Computed values

Within DFT-HSE06, the (11-20) surface of Rb2NaMnH6 (space group P-3m1) (11.9 Å film) is found to have a surface energy of 0.25 J m⁻².

The (010) surface of Sc5HfN6 (space group C2/m) (4.7 Å thick layer) was studied in DFT-PBEsol, where its work function φ equals 2.80 eV.

Within DFT-r2SCAN, ordered Ba0.5Sr1.5SH2 (space group Cm) is found to have a D_calc of 3.479 g cm⁻³, a mean nearest-neighbour distance of 2.647 Å, an a-axis length of 15.86 Å, a cell length b of 4.285 Å, a cell length c of 7.436 Å and a conventional-cell β of 117.8 °.

The (11-20) surface of Cr2GaN (space group R3m) (4.2 Å thick layer) was studied in DFT-PBEsol, where its mean nearest-neighbour distance equals 2.021 Å, its z_max − z_min of the slab's atomic positions equals 3.038 Å and its shortest interatomic distance equals 1.811 Å.

Si replacing Sn in full-Heusler TiNi2Sn (substituted fraction x = 1/8) was studied in r2SCAN+SOC, where its substitutional energy equals -1.01 eV.

Within PET-OMat-S (machine-learned potential), Ni substituting for Al (next to 9 Al and 5 Ru) in Ru2Al3 (space group I4/mmm) (1 in 27) is found to have a substitutional energy of 1.73 eV.

Y3Sc3C2 (space group C2) was studied in DFT-PBEsol (remark: doubtful: it relaxed to a cell whose proportions differ from the given one's by over 8%), where its electronic density of states near the Fermi level (within about 0.4 eV) equals 1.080 states/eV per atom, its GH equals 39.87 GPa, its Young's modulus (Voigt–Reuss–Hill average) equals 99.09 GPa, its maximum phonon frequency at Γ (simulation cell) equals 488.6 cm^-1, its energy of mixing ΔE_mix (reference states: Y3C and Sc3C, both in space group Immm) equals 24.64 meV atom⁻¹ and its VRH Poisson's ratio equals 0.243.

Within HSE03, the (10-10) surface of Zr2TiAl3 (space group P63/mmc) (9.3 Å thick layer) is found to have a work function φ of 3.85 eV.

A neutral Rh vacancy (site 3 of 3) in Rh5Sn (space group Cmmm) (36-atom cell) was studied in DFT-HSE06, where its electronic density of states near the Fermi level (within about 0.4 eV) equals 0.765 states/eV per atom.

Bi3Sb5O4S8 (space group Imm2) was studied in r2SCAN+D4, where its lowest photon energy hν with α ≥ 10 μm⁻¹ equals 1.001 eV, its reflectance at 589 nm equals 47.38 %, its refractive index at 589 nm equals 3.494, its optical extinction coefficient at a wavelength of 589 nm equals 2.522, its refractive index at 193 nm equals 1.279 and its optical extinction coefficient at a wavelength of 193 nm equals 2.237.

Within vdW-DF3-opt1, Ca3Cu6As3SbP2 (space group P31m) (remark: doubtful: it includes the strain energy of another functional's geometry) is found to have an energy of mixing ΔE_mix (reference states: CaCu2AsSb and CaCu2AsP, both in space group P3m1) of 1.042 meV atom⁻¹.

A neutral Y vacancy in YZnIn6 (space group P4/mmm) (supercell size: 32 atoms) was studied in DFT-PBEsol, where its electronic density of states near the Fermi level (within about 0.4 eV) equals 0.478 states/eV per atom.